| compound | space group | case | experiment | functional | remark | VBM depth below vacuum [eV] |
|---|---|---|---|---|---|---|
| RbGaSe2 | C2/c | (010) surface | - | r²SCAN+rVV10 | - | 4.87 |
| Ca2TiO4 | I4/mmm, #139 | (110) surface plane | - | r²SCAN+rVV10 | - | 6.08 |
| Dy2NCl3 | Pbcn, #60 | (110) surface plane | - | r²SCAN+rVV10 | 4f levels left out | 6.56 |
| Ca3Zn2As2Se2 | R-3m, #166 | (10-17) surface plane | - | r²SCAN+rVV10 | - | 4.10 |
| ZnAlSiN3 | I-42d, #122 | (110) surface plane | - | r²SCAN+rVV10 | - | 5.88 |
| Ca2Zr3O8 | P-1, #2 | (201) surface plane | - | r²SCAN | - | 6.12 |
| Ca4Zn2As2Te3 | P-3m1, #164 | (01-13) surface plane | - | r²SCAN+rVV10 | - | 4.47 |
| BaHgSe2 | Pca2_1, #29 | (010) surface plane | - | r²SCAN+rVV10 | - | 6.14 |
| Zn4GeTe5 | P3m1, #156 | (11-20) surface plane | - | r²SCAN+rVV10 | - | 5.16 |
| MoO3 | P21/c | (001) surface | MoO3 (Pnma): ionisation energy 9.5 eV | r²SCAN+U+rVV10 | - | 8.16 |
| Ge3Te2O12 | P2_13, #198 | (100) surface plane | - | r²SCAN | - | 7.99 |
| SF6 | P-3m1, #164 | (11-20) surface plane | - | r²SCAN+rVV10 | - | 10.59 |
| CuBeGaSe3 | Cm, #8 | (010) surface plane | - | r²SCAN | - | 5.35 |
| Ta2W2O11 | C2/m, #12 | (001) surface plane | - | r²SCAN+rVV10 | - | 8.70 |
| Lu2Si2O7 | P4_12_12, #92 | (001) surface plane | - | r²SCAN | - | 6.00 |
| ScTiRh2SbTe | P-4m2, #115 | (112) surface plane | - | r²SCAN | - | 4.07 |
| AlCrO3 | P6_3/mmc, #194 | (0001) surface plane | - | r²SCAN | - | 5.39 |
| hexagonal GaTe | - | (0001) surface plane | GaTe (C2/m): ionisation energy 4.95 eV | r²SCAN | - | 5.15 |
| K3Na3Bi7Te14 | R-3, #148 | (01-15) surface plane | - | r²SCAN+rVV10 | - | 4.76 |
| BaHfN2 | P4/nmm, #129 | (001) surface plane | - | r²SCAN | - | 2.06 |
| Y4O5Te | P-3m1, #164 | (01-12) surface plane | - | r²SCAN | - | 3.23 |
| Ca3PbSe4 | I4/mmm | (100) surface | - | r²SCAN+rVV10 | - | 4.45 |
| GaSCl | P-3m1, #164 | (0001) surface plane | - | r²SCAN+rVV10 | - | 7.97 |
| KLaO2 | R-3m, #166 | (0001) surface plane | - | r²SCAN | - | 1.82 |